Computed values

## trigonal VPt$_{3}$Se$_{5}$Te$_{3}$ [P3m1], antimony atom occupying a tellurium lattice site (Sb$_{\mathrm{Te}}$) (site 2 of 3), 1 out of 9
HSE03 results
net spin magnetization integrated over the cell: 5.395 Bohr magnetons
maximum local spin moment: 1.956 Bohr magnetons

## Cu2ZnSiS4 [Pmn21], I substituting for S (site 1 of 3), 12.5% I
PBEsol results
remark: doubtful: the moment doesn't fit the electron count, so bands are partly filled on this k-mesh
net spin magnetization integrated over the cell: 0.750 Bohr magnetons
maximum local spin moment: 0.172 Bohr magnetons

## Pb2SeTe [Pmmn], neutral Pb-on-Te antisite, 32-atom cell
r2SCAN results
remark: doubtful: the moment doesn't fit the electron count, so bands are partly filled on this k-mesh
net spin magnetization integrated over the cell: 0.750 Bohr magnetons
maximum local spin moment: 0.236 Bohr magnetons

## tau-manganese aluminum [P4/mmm], iron atom occupying an aluminum lattice site (FeAl), 1 out of 16
HSE12s results
remark: doubtful
net spin magnetization integrated over the cell: 62 Bohr magnetons